DFT results

Within HSE06 with spin–orbit coupling, RuAsP (No. 31) is found to have a undoped carriers of each sign (600 K) of 9e+15 per cm³ and a undoped carriers of each sign (900 K) of 4.4e+17 per cm³. Within HSE06 with spin–orbit coupling, Ga$_2$SbAs (No. 122) is found to have a undoped carriers of each sign (600 K) of 5e+14 per cm³ and a undoped carriers of each sign (900 K) of 3.5e+16 per cm³. Ba$_2$AgSbO$_6$ (No. 87) was studied in HSE06 with spin–orbit coupling, where its undoped carriers of each sign (900 K) equals 1.4e+16 per cm³. Within r2SCAN with spin–orbit coupling, Ga2MoO6 (P42/mnm) (remark: The undoped crystal's own electrons and holes change the coefficient by 10 μV/K or more up to 10¹⁸ per cm³ at 900 K, and the second set's often at heavier doping and lower temperature too. Those values hang on the gap, and on giving electrons and holes the same relaxation time. r2SCAN usually makes a gap too narrow. HSE06 gives these bands a gap of 2.00 eV) is found to have a undoped carriers of each sign (600 K) of 6.1e+15 per cm³ and a undoped carriers of each sign (900 K) of 3.1e+17 per cm³. Within HSE06 with spin–orbit coupling, NbO$_2$I (No. 62) is found to have a undoped carriers of each sign (900 K) of 6.3e+15 per cm³. Within r2SCAN with spin–orbit coupling, chalcopyrite AgGaSe$_2$ (remark: The undoped crystal's own electrons and holes change the coefficient by 10 μV/K or more up to 10¹⁸ per cm³ at 900 K, and the second set's often at heavier doping and lower temperature too. Those values hang on the gap, and on giving electrons and holes the same relaxation time. r2SCAN usually makes a gap too narrow. HSE06 gives these bands a gap of 1.37 eV) is found to have a undoped carriers of each sign (600 K) of 5.7e+15 per cm³ and a undoped carriers of each sign (900 K) of 1.8e+17 per cm³. stannite Cu$_2$MgSnSe$_4$ was studied in HSE06 with spin–orbit coupling, where its undoped carriers of each sign (600 K) equals 2.9e+15 per cm³ and its undoped carriers of each sign (900 K) equals 1.2e+17 per cm³. Within r2SCAN with spin–orbit coupling, BaAg$_2$GeSe$_3$S (No. 1) (remark: The undoped crystal's own electrons and holes change the coefficient by 10 μV/K or more up to 10¹⁹ per cm³ at 900 K, and the second set's often at heavier doping and lower temperature too. Those values hang on the gap, and on giving electrons and holes the same relaxation time. r2SCAN usually makes a gap too narrow. HSE06 gives these bands a gap of 1.13 eV) is found to have a undoped carriers of each sign (300 K) of 7.3e+13 per cm³, a undoped carriers of each sign (600 K) of 7.4e+16 per cm³ and a undoped carriers of each sign (900 K) of 1e+18 per cm³. Within HSE06 with spin–orbit coupling, Cu2ZnSnSe4 (I-42m) is found to have a undoped carriers of each sign (300 K) of 5.5e+13 per cm³, a undoped carriers of each sign (600 K) of 4.9e+16 per cm³ and a undoped carriers of each sign (900 K) of 7.1e+17 per cm³. CuGaI$_4$ (No. 82) was studied in r2SCAN with spin–orbit coupling, where its undoped carriers of each sign (900 K) equals 4.8e+15 per cm³. Within r2SCAN with spin–orbit coupling, AgAuTe4 (P2/c) (remark: The undoped crystal's own electrons and holes change the coefficient by 10 μV/K or more up to 10²⁰ per cm³ at 300 K, up to 10²⁰ at 600 K and up to 10²⁰ at 900 K, and the second set's often at heavier doping and lower temperature too. Those values, of which some even have their sign reversed, hang on the overlap, and on giving electrons and holes the same relaxation time. r2SCAN can close a real gap. HSE06 gives these bands a gap of 0.05 eV) is found to have a undoped carriers of each sign (300 K) of 2.9e+19 per cm³, a undoped carriers of each sign (600 K) of 5.9e+19 per cm³ and a undoped carriers of each sign (900 K) of 1.2e+20 per cm³. In2AsP (I-42d) was studied in HSE06 with spin–orbit coupling, where its undoped carriers of each sign (600 K) equals 1.5e+15 per cm³ and its undoped carriers of each sign (900 K) equals 5.3e+16 per cm³.